Task: estimate the r2SCAN shifted to the HSE06 gap result for SrCa2WO6 (R3, No. 146).
Answer: refractive index for 589 nm light polarised normal to the c axis 2.00 and real part of the refractive index for E ∥ c at 589 nm 1.98

Task: estimate the r2SCAN+rVV10 shifted to the HSE06 gap result for C12H16Cl2N4O5 (P-1).
Answer: index of refraction at 39° to the a-axis for a wavelength of 589 nm 1.53, n at 589 nm along the indicatrix axis 40° from the crystallographic c axis 1.92 and n at 589 nm along the indicatrix axis 50° from the crystallographic c axis 2.01